Formula & Symmetry & Method & Result \\
\hline
Ni-In-Sn compound Ni$_{3}$InSn$_{2}$ & P6/mmm & the Boltzmann equation for a metal (on r2SCAN's electron-phonon coupling, with PBEsol's spin-orbit correction) & r2SCAN electron mean free path at 300 K, including any spin-orbit correction 18.9 nm; r2SCAN electron-phonon resistivity at 300 K, SOC-corrected where applicable 8.75 micro-ohm cm; 300 K resistivity of 8-nm-wide square nanowires from r2SCAN, corrected for spin-orbit interaction where applicable 10.4 micro-ohm cm; Drude relaxation time at 300 K (r2SCAN, with any spin-orbit correction) 28.4 fs; resistivity anisotropy ρ$_{max}$/ρ$_{min}$ 4.81; lowest principal resistivity ρ$_{min}$ at 300 K (phonon scattering only) 4.13 micro-ohm cm \\
aluminum silicide Al$_{5}$Si & Cmmm & phonons alone in r2SCAN, at 300 K & r2SCAN electron mean free path at 300 K, including any spin-orbit correction 13.4 nm; phonon-limited electrical resistivity at 300 K 4.85 micro-ohm cm \\
Ba-Pt compound Ba$_{2}$Pt$_{3}$ & Cmce & the Boltzmann equation for a metal (on r2SCAN's electron-phonon coupling, with PBEsol's spin-orbit correction) & r2SCAN electron mean free path at 300 K, including any spin-orbit correction 11.6 nm; phonon-limited electrical resistivity at 300 K 40.70 micro-ohm cm; 300 K resistivity of 8-nm-wide square nanowires from r2SCAN, corrected for spin-orbit interaction where applicable 45.9 micro-ohm cm; Drude relaxation time at 300 K (r2SCAN, with any spin-orbit correction) 25.1 fs; ρ$_{max}$/ρ$_{min}$ over directions (r2SCAN, SOC-corrected where applicable) 5.29; phonon-limited resistivity at 300 K along the most conductive direction (r2SCAN, with any spin-orbit correction) 23.76 micro-ohm cm \\
zirconium indium nitride Zr$_{4}$InN & P2/m & phonons alone in r2SCAN, at 300 K & r2SCAN electron mean free path at 300 K, including any spin-orbit correction 3.4 nm; phonon-limited electrical resistivity at 300 K 85.24 micro-ohm cm \\
Cd3GaO4 & I-42m & phonons alone in r2SCAN, at 300 K & r2SCAN electron mean free path at 300 K, including any spin-orbit correction 11.5 nm; phonon-limited electrical resistivity at 300 K 27.25 micro-ohm cm \\
LaYPd4 & Cmcm & phonons alone in r2SCAN, at 300 K & r2SCAN electron mean free path at 300 K, including any spin-orbit correction 15.8 nm; phonon-limited electrical resistivity at 300 K 20.40 micro-ohm cm \\
hafnium aluminum carbide Hf$_{5}$Al$_{2}$C$_{3}$ & R$\bar{3}$m & the Boltzmann equation for a metal (on r2SCAN's electron-phonon coupling, with PBEsol's spin-orbit correction) & r2SCAN electron mean free path at 300 K, including any spin-orbit correction 10.6 nm; phonon-limited electrical resistivity at 300 K 20.17 micro-ohm cm; 300 K resistivity of 8-nm-wide square nanowires from r2SCAN, corrected for spin-orbit interaction where applicable 24.7 micro-ohm cm; Drude relaxation time at 300 K (r2SCAN, with any spin-orbit correction) 17.2 fs; ρ$_{max}$/ρ$_{min}$ over directions (r2SCAN, SOC-corrected where applicable) 6.73; phonon-limited resistivity at 300 K along the most conductive direction (r2SCAN, with any spin-orbit correction) 14.45 micro-ohm cm \\
Sr-Pd-In compound SrPdIn$_{4}$ & Cmcm & phonons alone in r2SCAN, at 300 K & r2SCAN electron mean free path at 300 K, including any spin-orbit correction 8.9 nm; r2SCAN electron-phonon resistivity at 300 K, SOC-corrected where applicable 20.20 micro-ohm cm \\
V-Mo-Al compound V$_{6}$Mo$_{5}$Al & Immm & phonons alone in r2SCAN, at 300 K & r2SCAN electron mean free path at 300 K, including any spin-orbit correction 5.2 nm; r2SCAN electron-phonon resistivity at 300 K, SOC-corrected where applicable 25.19 micro-ohm cm \\
MgPt5Si & P4/mmm & the Boltzmann equation for a metal (on r2SCAN's electron-phonon coupling, with PBEsol's spin-orbit correction) & r2SCAN electron mean free path at 300 K, including any spin-orbit correction 6.8 nm; phonon-limited electrical resistivity at 300 K 21.45 micro-ohm cm; 300 K resistivity of 8-nm-wide square nanowires from r2SCAN, corrected for spin-orbit interaction where applicable 32.2 micro-ohm cm; Drude relaxation time at 300 K (r2SCAN, with any spin-orbit correction) 12.1 fs; ρ$_{max}$/ρ$_{min}$ over directions (r2SCAN, SOC-corrected where applicable) 1.47; phonon-limited resistivity at 300 K along the most conductive direction (r2SCAN, with any spin-orbit correction) 19.18 micro-ohm cm \\
Ti5CuSb3 & P63/mcm & the Boltzmann equation for a metal (on r2SCAN's electron-phonon coupling, with PBEsol's spin-orbit correction) & r2SCAN electron mean free path at 300 K, including any spin-orbit correction 5.1 nm; r2SCAN electron-phonon resistivity at 300 K, SOC-corrected where applicable 48.66 micro-ohm cm; 300 K resistivity of 8-nm-wide square nanowires from r2SCAN, corrected for spin-orbit interaction where applicable 43.0 micro-ohm cm; Drude relaxation time at 300 K 15.5 fs; ρ$_{max}$/ρ$_{min}$ over directions (r2SCAN, SOC-corrected where applicable) 2.28; phonon-limited resistivity at 300 K along the most conductive direction (r2SCAN, with any spin-orbit correction) 30.45 micro-ohm cm \\
tantalum molybdenum nitride TaMoN & P4/nmm & the Boltzmann equation for a metal (on r2SCAN's electron-phonon coupling, with PBEsol's spin-orbit correction) & r2SCAN electron mean free path at 300 K, including any spin-orbit correction 16.1 nm; phonon-limited electrical resistivity at 300 K 12.50 micro-ohm cm; 300 K resistivity of 8-nm-wide square nanowires from r2SCAN, corrected for spin-orbit interaction where applicable 24.9 micro-ohm cm; Drude relaxation time at 300 K (r2SCAN, with any spin-orbit correction) 13.5 fs; ρ$_{max}$/ρ$_{min}$ over directions (r2SCAN, SOC-corrected where applicable) 7.72; phonon-limited resistivity at 300 K along the most conductive direction (r2SCAN, with any spin-orbit correction) 8.87 micro-ohm cm \\
lanthanum copper silicide LaCuSi & P6$_{3}$/mmc & phonons alone in r2SCAN, at 300 K & r2SCAN electron mean free path at 300 K, including any spin-orbit correction 9.2 nm; phonon-limited electrical resistivity at 300 K 49.10 micro-ohm cm \\
Sr-Ga compound Sr$_{2}$Ga & C2/m & phonons alone in r2SCAN, at 300 K & r2SCAN electron mean free path at 300 K, including any spin-orbit correction 6.5 nm; r2SCAN electron-phonon resistivity at 300 K, SOC-corrected where applicable 72.67 micro-ohm cm \\
sodium aluminum germanide NaAl$_{2}$Ge$_{2}$ & P6$_{3}$/mmc & phonons alone in r2SCAN, at 300 K & r2SCAN electron mean free path at 300 K, including any spin-orbit correction 7.3 nm; r2SCAN electron-phonon resistivity at 300 K, SOC-corrected where applicable 28.90 micro-ohm cm \\
Ba3LaO4 & C2/m & phonons alone in r2SCAN, at 300 K & r2SCAN electron mean free path at 300 K, including any spin-orbit correction 7.9 nm; r2SCAN electron-phonon resistivity at 300 K, SOC-corrected where applicable 33.18 micro-ohm cm \\
Nb-W compound NbW$_{3}$ & Fm$\bar{3}$m & the Boltzmann equation for a metal (on r2SCAN's electron-phonon coupling, with PBEsol's spin-orbit correction) & r2SCAN electron mean free path at 300 K, including any spin-orbit correction 21.3 nm; r2SCAN electron-phonon resistivity at 300 K, SOC-corrected where applicable 5.14 micro-ohm cm; 300 K resistivity of 8-nm-wide square nanowires from r2SCAN, corrected for spin-orbit interaction where applicable 19.1 micro-ohm cm; Drude relaxation time at 300 K (r2SCAN, with any spin-orbit correction) 20.7 fs; ρ$_{max}$/ρ$_{min}$ over directions (r2SCAN, SOC-corrected where applicable) 1.00; phonon-limited resistivity at 300 K along the most conductive direction (r2SCAN, with any spin-orbit correction) 5.14 micro-ohm cm \\
FeB-type HfB & - & the Boltzmann equation for a metal (on r2SCAN's electron-phonon coupling, with PBEsol's spin-orbit correction) & r2SCAN electron mean free path at 300 K, including any spin-orbit correction 7.0 nm; r2SCAN electron-phonon resistivity at 300 K, SOC-corrected where applicable 17.77 micro-ohm cm; 300 K resistivity of 8-nm-wide square nanowires from r2SCAN, corrected for spin-orbit interaction where applicable 17.0 micro-ohm cm; Drude relaxation time at 300 K (r2SCAN, with any spin-orbit correction) 11.9 fs; resistivity anisotropy ρ$_{max}$/ρ$_{min}$ 2.34; lowest principal resistivity ρ$_{min}$ at 300 K (phonon scattering only) 11.10 micro-ohm cm \\
Sc-Mg-Ag compound Sc$_{2}$Mg$_{2}$Ag & I4/mmm & phonons alone in r2SCAN, at 300 K & r2SCAN electron mean free path at 300 K, including any spin-orbit correction 5.3 nm; phonon-limited electrical resistivity at 300 K 31.12 micro-ohm cm \\
Nb5N6 & P63/mcm & phonons alone in r2SCAN, at 300 K & r2SCAN electron mean free path at 300 K, including any spin-orbit correction 1.3 nm; r2SCAN electron-phonon resistivity at 300 K, SOC-corrected where applicable 157.30 micro-ohm cm \\
TaV2C & Cmcm & the Boltzmann equation for a metal (on r2SCAN's electron-phonon coupling, with PBEsol's spin-orbit correction) & r2SCAN electron mean free path at 300 K, including any spin-orbit correction 10.4 nm; r2SCAN electron-phonon resistivity at 300 K, SOC-corrected where applicable 15.22 micro-ohm cm; 300 K resistivity of 8-nm-wide square nanowires from r2SCAN, corrected for spin-orbit interaction where applicable 35.0 micro-ohm cm; Drude relaxation time at 300 K 21.1 fs; ρ$_{max}$/ρ$_{min}$ over directions (r2SCAN, SOC-corrected where applicable) 1.05; phonon-limited resistivity at 300 K along the most conductive direction (r2SCAN, with any spin-orbit correction) 14.83 micro-ohm cm \\
zirconium carbide Zr$_{6}$C$_{5}$ & C2/m & phonons alone in r2SCAN, at 300 K & r2SCAN electron mean free path at 300 K, including any spin-orbit correction 11.2 nm; phonon-limited electrical resistivity at 300 K 20.39 micro-ohm cm \\
ZrMoAl & Amm2 & phonons alone in r2SCAN, at 300 K & r2SCAN electron mean free path at 300 K, including any spin-orbit correction 2.2 nm; phonon-limited electrical resistivity at 300 K 113.00 micro-ohm cm \\
ordered Hf$_{0.75}$Zr$_{0.25}$C & Pm$\bar{3}$m & the Boltzmann equation for a metal (on r2SCAN's electron-phonon coupling, with PBEsol's spin-orbit correction) & r2SCAN electron mean free path at 300 K, including any spin-orbit correction 23.5 nm; r2SCAN electron-phonon resistivity at 300 K, SOC-corrected where applicable 16.91 micro-ohm cm; 300 K resistivity of 8-nm-wide square nanowires from r2SCAN, corrected for spin-orbit interaction where applicable 47.0 micro-ohm cm; Drude relaxation time at 300 K (r2SCAN, with any spin-orbit correction) 28.7 fs; ρ$_{max}$/ρ$_{min}$ over directions (r2SCAN, SOC-corrected where applicable) 1.00; phonon-limited resistivity at 300 K along the most conductive direction (r2SCAN, with any spin-orbit correction) 16.91 micro-ohm cm \\
Li3CaGa2 & C2/m & phonons alone in r2SCAN, at 300 K & r2SCAN electron mean free path at 300 K, including any spin-orbit correction 5.9 nm; phonon-limited electrical resistivity at 300 K 39.60 micro-ohm cm \\
Li-Cd compound Li$_{2}$Cd$_{5}$ & C2/c & phonons alone in r2SCAN, at 300 K & r2SCAN electron mean free path at 300 K, including any spin-orbit correction 12.9 nm; r2SCAN electron-phonon resistivity at 300 K, SOC-corrected where applicable 11.08 micro-ohm cm \\
yttrium nitride Y$_{4}$N$_{3}$ & R$\bar{3}$m & phonons alone in r2SCAN, at 300 K & r2SCAN electron mean free path at 300 K, including any spin-orbit correction 10.9 nm; r2SCAN electron-phonon resistivity at 300 K, SOC-corrected where applicable 29.69 micro-ohm cm \\
Y-Pd-Sn compound YPd$_{5}$Sn & P4/mmm & the Boltzmann equation for a metal (on r2SCAN's electron-phonon coupling, with PBEsol's spin-orbit correction) & r2SCAN electron mean free path at 300 K, including any spin-orbit correction 35.4 nm; phonon-limited electrical resistivity at 300 K 7.42 micro-ohm cm; 300 K resistivity of 8-nm-wide square nanowires from r2SCAN, corrected for spin-orbit interaction where applicable 31.3 micro-ohm cm; Drude relaxation time at 300 K (r2SCAN, with any spin-orbit correction) 41.3 fs; ρ$_{max}$/ρ$_{min}$ over directions (r2SCAN, SOC-corrected where applicable) 1.13; phonon-limited resistivity at 300 K along the most conductive direction (r2SCAN, with any spin-orbit correction) 7.14 micro-ohm cm \\
Sc5CCl8 & C2/m & phonons alone in r2SCAN, at 300 K & r2SCAN electron mean free path at 300 K, including any spin-orbit correction 6.0 nm; phonon-limited electrical resistivity at 300 K 99.13 micro-ohm cm \\
sodium palladium germanide Na$_{3}$Pd$_{4}$Ge$_{4}$ & I$\bar{4}$3m & phonons alone in r2SCAN, at 300 K & r2SCAN electron mean free path at 300 K, including any spin-orbit correction 8.0 nm; r2SCAN electron-phonon resistivity at 300 K, SOC-corrected where applicable 27.12 micro-ohm cm \\
yttrium hafnium nitride YHf$_{4}$N$_{5}$ & I4/m & the Boltzmann equation for a metal (on r2SCAN's electron-phonon coupling, with PBEsol's spin-orbit correction) & r2SCAN electron mean free path at 300 K, including any spin-orbit correction 5.2 nm; r2SCAN electron-phonon resistivity at 300 K, SOC-corrected where applicable 18.05 micro-ohm cm; 300 K resistivity of 8-nm-wide square nanowires from r2SCAN, corrected for spin-orbit interaction where applicable 25.6 micro-ohm cm; Drude relaxation time at 300 K 4.9 fs; ρ$_{max}$/ρ$_{min}$ over directions (r2SCAN, SOC-corrected where applicable) 1.00; phonon-limited resistivity at 300 K along the most conductive direction (r2SCAN, with any spin-orbit correction) 18.03 micro-ohm cm \\
ordered TiSn$_{1.5}$Si$_{0.5}$ & Pmma & the Boltzmann equation for a metal (on r2SCAN's electron-phonon coupling, with PBEsol's spin-orbit correction) & r2SCAN electron mean free path at 300 K, including any spin-orbit correction 8.9 nm; r2SCAN electron-phonon resistivity at 300 K, SOC-corrected where applicable 39.60 micro-ohm cm; 300 K resistivity of 8-nm-wide square nanowires from r2SCAN, corrected for spin-orbit interaction where applicable 48.4 micro-ohm cm; Drude relaxation time at 300 K (r2SCAN, with any spin-orbit correction) 21.9 fs; resistivity anisotropy ρ$_{max}$/ρ$_{min}$ 4.43; lowest principal resistivity ρ$_{min}$ at 300 K (phonon scattering only) 27.22 micro-ohm cm \\